Computed values

crystal & space group & method & result \\
\hline
Y2Zn4ThO4S5 & P-4m2 & r²SCAN & formation energy per atom -2.32 eV per atom \\
trigonal BaGe$_4$O$_9$ & P321, No. 150 & HSE06 with spin-orbit coupling where it matters, at 300 K & electron density-of-states effective mass (HSE06) 0.38 m₀ \\
orthorhombic GdMnSc$_{30}$Te$_{16}$S$_{32}$ & Pmm2, No. 25 & r2SCAN+rVV10 & formation energy per atom -1.89 eV per atom \\
triclinic LiBi$_4$S$_7$(22-1) surface & P1, No. 1 & r2SCAN+rVV10 & surface energy 0.40 J/m² \\